First-principles data

ωB97M-V/SMD//B3LYP-D4 with no outer waters predicts that [Ga(C3H2O4)2(H2O)2]- (solvent: water) (octahedral, singlet, ligand bound by 4 carboxyl O; ligand, in any protonation state: malonate) has a lowest Wiberg bond index (WBI) among the Ga–carboxyl O bonds of 0.45, a highest Ga–O(carboxyl) Wiberg bond order of 0.47 and a Wiberg index of the gallium–water bond of 0.33.
ωB97M-V/SMD//B3LYP-D4 with no outer waters predicts that [Ga(C2O4)2(H2O)2]- (solvent: water) (octahedral, singlet, ligand bound by 4 carboxyl O; ligand, in any protonation state: oxalate) has a lowest Wiberg bond index (WBI) among the Ga–carboxyl O bonds of 0.42, a highest Ga–O(carboxyl) Wiberg bond order of 0.44, a lowest Ga–H2O bond order (Wiberg) of 0.34 and a maximum gallium–water bond order (Wiberg) of 0.35.